DFT results

DFT (PBE) run on monoclinic GaAl5PAs5 in #6 finished: unit-cell parameter a = 6.975 angstrom, length of lattice vector b = 4.029 angstrom, lattice parameter c = 9.863 angstrom, ρ = 3.655 g/cm³, mean nearest-neighbour distance = 2.450 angstrom, angle β between the conventional lattice vectors a and c = 90.02 deg
PBE+D3(BJ) run on orthorhombic InGaAlAsSb2 in #21 finished: density of states within about 0.4 eV of the Fermi energy = 0.384 states/eV per atom
PET-OMat-S (machine-learned potential) run on tetragonal Co2HfSi2 in #139, neutral interstitial H, 25-site supercell, all Δμ = 0 relative to the elemental phases finished: ΔE_f = 0.64 eV
DFT (PBE) run on rhombohedral LaY4N5 in #166, O incorporated on the N sublattice (site 2 of 3), substitution level 1/15 (remark: doubtful) finished: ΔE_sub = -3.43 eV
r2SCAN meta-GGA run on monoclinic Mg2CdZnO4 in #8, neutral Cd-on-Zn antisite defect (site 2 of 2), calculated in a cell of 32 atoms finished: mean outward relaxation of the nearest neighbours around the defect = 0.093 angstrom, maximum change in position of a host atom = 0.104 angstrom
DFT-LDA run on MgSc7 in P-6m2, neutral H interstitial, 24-atom cell, Sc-rich finished: ΔE_f = -1.05 eV
HSE06@PBE run on 4H-ZnS, at a (0001) biaxial strain of -1.5% finished: calculated largest eigenvalue gap in the neighborhood of the Fermi level = 3.471 eV, calculated ε(lowest unoccupied) − ε(highest occupied) = 3.471 eV [measured: unstrained ZnS (4H, P63mc): band gap 3.85 eV]
HSE06 hybrid DFT run on chalcopyrite-type ZnSnSb2, (110) face, d_slab = 4.5 Å finished: calculated minimum direct energy gap = 1.320 eV [measured: bulk ZnSnSb2 (chalcopyrite, I-42d): band gap 0.4 eV]
mBJ run on monoclinic Cd5HgS3Te2Se in #6 finished: electron effective mass = 0.17 m_0
vdW-DF-C09 run on hexagonal NbWS4 in #187 finished: density of states within about 0.4 eV of the Fermi energy = 0.363 states/eV per atom
RPBE run on trigonal ZnSiN2 in #156, (11-20) face, d_slab = 4.6 Å finished: conduction band minimum below the vacuum level = 4.15 eV
r2SCAN meta-GGA run on orthorhombic IrMoO5 in #38, (010) face, d_slab = 9.9 Å (remark: doubtful: it includes the strain energy of another functional's geometry) finished: surface energy = 0.87 J m-2
revPBE+D3(BJ) run on trigonal H2ZnO2 in #164, 2D slab, N = 3 layers finished: ionization potential (IP) = 3.50 eV
r2SCAN meta-GGA run on Mo6C5 in C2/m, (110) surface, 8.9 Å film finished: density of states within about 0.2 eV of the Fermi energy = 0.432 states/eV per atom
HSE06@PBE run on rhombohedral ordered Mg0.5Cd0.5Se in #160, (11-20) face, d_slab = 6.5 Å finished: conduction band minimum below the vacuum level = 3.57 eV
DFT (PBE) run on orthorhombic NbW2 in #65, (010) face, d_slab = 6.8 Å finished: density of states within about 0.2 eV of the Fermi energy = 0.934 states/eV per atom